amorphous multicomponent oxide with In, Ga and Zn cations in a mole ratio of 10:1:1, O atom (neighbours In at 2.11 Å (which has 5 O), In at 2.23 Å (4 O), In at 2.25 Å (5 O), In at 2.34 Å (5 O); 2.09 Å from the defect) at an O vacancy (charge +2; the missing O was bonded to 4 In; nearest metals In at 2.1 Å, In at 2.3 Å, In at 2.7 Å, In at 2.9 Å and In at 3.2 Å) by LAK on r²SCAN geometries (remark: such values missed their lab check; a learned potential made the glass) → ¹⁷O NMR quadrupolar coupling parameter C_Q -2.50 MHz, asymmetry parameter of the nuclear quadrupole interaction 0.48
gas-phase ion-pair formation e⁻ + Si(CH2SiMe3)F3 → Si(CH2SiMe3)F2⁺ (rearranged) + F⁻ + e⁻ by B2GP-PLYP-D3(BJ)//ωB97X-D3(BJ) (remark: not checked against measurements) → 0 K thermochemical limit for the reaction 9.17 eV
N_O in the TiN(001)/a-Ta₂O₅/TiN(001) stack with 5.2 excess O per nm², 2.0 angstrom from the electrode's outer atomic plane at interface no. 1, bonding partners 1 Ta and 1 Ti, 8.6×10¹³ per square centimetre by hybrid DFT (HSE06) (remark: one site in one model) → number of electrons donated to the metal gate by the defect, Bader partitioning -0.21, qB(N), the net Bader charge -1.34 e
O3 adsorbed on GaN(0001), with NH2 on three in four of the top Ga atoms and NH3 on the rest, coverage 0.95 per nm², intact by rev-vdW-DF2//r²SCAN+rVV10 (remark: not checked against measurements; the slab has an unscreened polarization field; at best metastable, as a reacted form is lower in r2SCAN+rVV10) → electronic adsorption energy ΔE_ads, exothermic negative -0.45 eV
isolated system of one neutral nitrogen atom and one neutral cobalt atom, lowest-energy state found, with respect to the isolated atoms by scalar-relativistic CCSD(T) (remark: not checked against measurements) → pair interaction energy at an interatomic distance of 0.125 Å 9227.7 eV, pair interaction energy at an interatomic distance of 0.15 Å 6692.2 eV, pair interaction energy at an interatomic distance of 0.2 Å 3802.3 eV, pair interaction energy at an interatomic distance of 0.25 Å 2340.0 eV, pair interaction energy at an interatomic distance of 0.3 Å 1541.6 eV, pair interaction energy at an interatomic distance of 0.35 Å 1070.8 eV
silicon monovacancy near the interface of Si₃N₄ with the (001) face of silicon, depth 1.1 Å in Si (interface 2), 2 N + 2 Si coordination by hybrid DFT (HSE06) (remark: one site in one model; this method missed its lab check) → isotropic hyperfine coupling constant A_iso of the 29Si nucleus with the most spin density, charge state +1 -233.9 MHz
formation of the Cl⁺ fragment ion from gaseous GeOCl₂⁺ by neutral loss of GeOCl by ωB97M-V//ωB97X-D3(BJ) (remark: not checked against measurements) → energy change on dissociation at 0 K 5.97 eV
amorphous InGaZnO4, In atom (with a share of the trapped electrons; neighbours O at 2.06, 2.10, 2.20 and 2.35 Å; nearest metal Ga at 2.63 Å; 2.16 Å from the defect) at an O vacancy (charge 0; the missing O was bonded to 1 In and 2 Ga; nearest metals Ga at 1.9 Å, In at 2.2 Å, Ga at 3.0 Å, In at 3.0 Å and Zn at 3.5 Å) by DFT (r2SCAN) (remark: such values missed their lab check, which had only other elements; a learned potential made the glass; includes a lasting rearrangement of the glass) → ¹¹⁵In C_Q 324 MHz, asymmetry parameter of the nuclear quadrupole interaction 0.30
MFM capacitor of tetragonal (P4mm) BaTiO₃ (001) with its TiC(001) top and bottom electrodes shorted, 17 cation planes thick, ending in BaO, rock-salt TiC strained to fit the film, abrupt single-domain model by LDA on r²SCAN+rVV10 geometries (remark: the same calculation in r2SCAN+rVV10 missed its lab check; the electrode is strained by up to 8.2%; carriers spilled into the film in r2SCAN+rVV10, so barriers and fields reflect a pinned band edge, not the interface; includes any change in the interface's bonding) → ΔφBn on switching P from pointing toward the electrode to pointing away from it -0.20 eV
amorphous SiO2 with 4.1 OH per nm², reaction O-H* + Hf(OiPr)4 → O-Hf(OiPr)3* + iPrOH (Hf(OiPr)4 = tetraisopropoxohafnium) at a full inhibitor layer of (dimethylamino)trimethylsilane (bound by SiMe3(NMe2) + H* → SiC3H9* + C2H7N; 2.8 per nm²), 1.45 nm² cell, gas at 10 Pa by transition-state theory on optB88-vdW//r²SCAN+rVV10 (remark: not checked against measurements; one patch of a glass that a learned potential made; the slab has a lower form; with estimated vibrations) → log10 of net reaction events per site per second at 150 °C, disregarding competing reactions -8.4, log10 of net reaction events per site per second at 250 °C, disregarding competing reactions -8.0, log10 of net reaction events per site per second at 350 °C, disregarding competing reactions -7.8
gas-phase reaction WF6 + Si(OH)(OSiH3)3 → W(OSi(OSiH3)3)F5 + HF, second reactant: a molecular model of a lone silanol; surface modeled: silica by PBE0-D3(BJ)//ωB97X-D3(BJ) (remark: not checked against measurements) → ΔH of reaction at 298 K -17.1 kJ/mol
ferroelectric LiNbO3 [R3c], Al on Li's site by hybrid DFT (HSE06) → luminescence band width at 300 K for capture of a hole by the defect with charge +1 0.62 eV
solid Ti(C11H19O4)2(NMe2)2 (C11H19O4 has SMILES CC(C)(C)OC(=O)C=C([O-])OC(C)(C)C), P-1 molecular crystal with 4 formula units in the primitive unit cell by r²SCAN-D4//rev-vdW-DF2 (remark: the same calculation in rev-vdW-DF2 missed its lab check on differences between like compounds) → ΔE_sub (static, no vibrations) 121.6 kJ/mol, sublimation enthalpy at 298 K, estimated as the static lattice energy magnitude minus 2RT 116.6 kJ/mol, ΔE_disp (D4 part of the static sublimation energy) 92.3 kJ/mol
gas-phase reaction Cd(NH2)2 → Cd(NH2) + NH2 by a collision-limit estimate on ωB97M(2)//PBE0-D3(BJ) (remark: not checked against measurements) → log10(k∞,max/s⁻¹) at 200 °C -14.5, log10(k∞,max/s⁻¹) at 300 °C -8.8, log10(k∞,max/s⁻¹) at 400 °C -4.9
Pd2Si [P-62m], free-standing 0.19 nm thick (0001) film, 1 atomic layer, both faces Pd/Si-terminated and cut 1.75 Å above the next Pd/Si layer, 300 K, current along [11-20] by RPBE on rescaled r²SCAN geometries (remark: not checked against measurements) → ballistic conductance per unit width for a Fermi level shift of -0.2 eV 2.43 G₀/nm, ballistic conductance per unit width for a Fermi level shift of -0.1 eV 2.64 G₀/nm, ballistic conductance per unit width for a Fermi level shift of +0.1 eV 3.64 G₀/nm, ballistic conductance per unit width for a Fermi level shift of +0.2 eV 4.03 G₀/nm
(3 NH₂ + 1 NH₃) per 4 top Al atoms on AlN(0001), reaction Mo(MeCp)(CO)2(NO) → Mo(MeCp)(CO)(NO)* + CO (Mo(MeCp)(CO)2(NO) = dicarbonyl(methylcyclopentadienyl)(nitrosyl)molybdenum), 1.00 nm² supercell, gas pressure 10 Pa by transition-state theory on ωB97M-V//r²SCAN+rVV10 (remark: r2SCAN+rVV10 missed its lab check on sticking probabilities; the polar slab has an unscreened field) → activation energy of the reaction from the adsorbed state, from the local Arrhenius slope at 250 °C 1.47 eV, log10(k/s⁻¹) from the adsorbed state at 250 °C -1.4, base-10 logarithm of the reverse rate coefficient in s⁻¹ at 250 °C 4.2, log10 of the reactive uptake coefficient at 250 °C -12.9
amorphous In-Ga-Zn oxide (In:Ga:Zn = 1:2:1), Ga atom (bonded to 4 O; 3.70 Å from the defect) at interstitial H (charge -1; as a hydroxyl; nearest metals Ga at 2.4 Å, Zn at 2.5 Å, Zn at 2.5 Å, In at 2.6 Å and Ga at 2.8 Å) by HSE06 on r²SCAN geometries (remark: such values missed their lab check; a learned potential made the glass; metals trap two of the electrons, and in HSE06 such forms are almost never as stable as charge +1) → nuclear quadrupole coupling constant C_Q of ⁷¹Ga -16.5 MHz
gaseous OsS⁻, quartet, anion of: osmium monosulfide by B2GP-PLYP-D3(BJ)//ωB97X-D3(BJ) → sextet–quartet electronic energy gap, E(sextet) − E(quartet) 0.46 eV
tetragonal P42/nmc phase of HfO₂ with 6.25% Si on cation sites, the dopants filling neighbouring cation planes one after another, planes normal to the polar phase's b axis, Hf₃₀Si₂O₆₄ periodic cell, no epitaxial constraint, relaxed lattice by HSE06 on r²SCAN+rVV10 geometries (remark: not checked against measurements) → top of the occupied states relative to that of the polar Pca2_1 phase, anion-aligned -0.16 eV, conduction band minimum relative to that of the polar Pca21 phase (aligned at the anions) 0.00 eV
low-k organosilicate glass (SiCOH) with a 1:3 CH3:Si ratio (Si₃₀C₁₀O₅₅H₃₀ supercell), one NH3 molecule, lowest-energy site in one cell, centered 2.68 Å from the nearest atom of the pristine glass, shortest H–H contact 2.51 Å by rev-vdW-DF2 on r²SCAN+rVV10 geometries (remark: not checked against measurements; the glass is a bond-switching model) → energy of solution from the gas phase (negative if energetically favourable) -0.42 eV
LiMg2Tl [Fm-3m], r2SCAN structure by HSE06 + Boltzmann transport with a constant relaxation time (remark: the same calculation in r2SCAN missed its lab check on Hall coefficients for a constant mean free path; the lattice has imaginary phonons at 295 K in one or more functionals) → initial slope dρ_H/dB of the ordinary Hall resistivity at 295 K (negative if electron-like) 8.14 ×10⁻¹⁰ m³/C
the gas-phase dissociative ionization e⁻ + 1-C6H12 → nPr⁺ (rearranged) + allyl + 2 e⁻, parent molecule: 1-hexene, allyl: allyl radical by CCSD(T)//ωB97X-D3(BJ) → 0 K thermochemical limit for the reaction 10.45 eV
Zr(NMe2)4 adsorbed on bare rutile SnO2(110), non-dissociative adsorption, θ = 0.78 nm⁻² by r²SCAN+rVV10 (remark: the gap nearly closes, so it's sensitive to the cell and method) → Bader net charge on the adsorbed molecule or its fragments 0.99 e, vacuum level shift upon adsorption -2.68 eV, size of the Hirshfeld-partitioned spin moment on the adsorbed species 0.97 μB
non-crystalline Ti₃Al, formed by rapid cooling of the melt by r²SCAN on PBEsol geometries (remark: a learned potential made the glass) → rough fraction of the site-projected N(EF) on Ti sites 99 %, rough fraction of the site-projected N(EF) on Al sites 1 %
α-Al₂O₃ [R-3c], cerium-on-aluminum substitution, +1 charge state, 1 × 10²⁰ defects per cm³, excluding scattering by free carriers, isotropic average by HSE06 (partly with r²SCAN force constants) + T-matrix and Boltzmann transport (remark: the same calculation in r2SCAN missed its lab check on dopants that give free carriers; the defect's scattering is probably a little low; may not be converged in the phonon mesh) → lattice thermal conductivity κL at 200 K 36.6 W/mK, lattice thermal conductivity κL at 400 K 18.9 W/mK, lattice thermal conductivity κL at 600 K 13.3 W/mK
cristobalite-like GeSe2 [I-42d], B on Se's site, in the growth that favours it most, with chemical potentials relative to the elements of -0.11 eV for B and -0.42 eV for Se by r²SCAN+rVV10 with HSE06 band edges (remark: not checked against measurements) → E_f(q = -1, EF = E_VBM) 3.66 eV, E_f(q = -2, EF = E_VBM) 5.55 eV, E_f(q = -3, EF = E_VBM) 7.42 eV, formation energy for EF in the middle of the band gap 2.48 eV
gas-phase reaction AuMe3(PH3) → AuMe3 + PH3 by a collision-limit estimate on ωB97M(2)//PBE0-D3(BJ) (remark: not checked against measurements) → log10(k∞,max/s⁻¹) at 200 °C 4.3, log10(k∞,max/s⁻¹) at 300 °C 6.6, log10(k∞,max/s⁻¹) at 400 °C 8.2
polar orthorhombic (Pca21) ZrO₂ with Ba on 3.12% of the cation sites and compensating vacancies on 1.56% of the O sites, (001) epitaxial film, -3% biaxial strain, alloy modeled by one Zr₃₁BaO₆₃ SQS by r²SCAN+rVV10 → average Born effective charge of Ba 2.90 e, average Born effective charge of Zr 5.36 e, average Born effective charge of O -2.68 e
monoclinic (P21/c) HfO2 with Y on 12.5% of the cation sites and Ta on 12.5% of the cation sites, stress-free, one quasi-random Hf24Y4Ta4O64 cell by r²SCAN+rVV10 (remark: not checked against measurements) → isotropic aggregate bulk modulus, (KV + KR)/2 170 GPa, shear modulus (Voigt–Reuss–Hill average) 97 GPa
slab model of the orthorhombic Pca21 ZrO₂ (101) surface (free-standing, 8 cation layers), polar axis: c, cell area: 37 Å², adsorbed H₂O: 1 per face, H⁺ moved from positive to negative face: 1 by LDA on r²SCAN+rVV10 geometries (remark: not checked against measurements; sensitive to the arrangement of H) → E_vac(P+ face) − E_vac(P− face) -0.37 eV
breakdown of Al(CH₃)₂ already adsorbed on Al/Rh-terminated RhAl(110) into Al(CH₃)* and CH₃* by optB88-vdW//rev-vdW-DF2 (remark: the same calculation in rev-vdW-DF2 missed its lab check) → energy barrier for the surface reaction from the adsorbed initial state 0.20 eV
pristine TiN(100), bis(ethylbenzene)molybdenum adsorbed on a full inhibitor layer of butanal (bound by butanal → C4H7O* + ½ H2; 5.6 per nm²), less one molecule per cell,, cell footprint 1.78 nm² by r²SCAN+rVV10 (remark: not checked against measurements) → molecular E_ads, negative for exothermic adsorption -0.93 eV